Formula; Symmetry; Theory; Ratio of the second-greatest to the greatest of the three principal plasma energies
Li5Mg7Au4; P-43m; r2SCAN; 1